Q: What does r²SCAN give for monoclinic Sr2La2O2Te3 (C2/m, No. 12)?
A: The average first-shell bond length around the La site is 2.125 Å.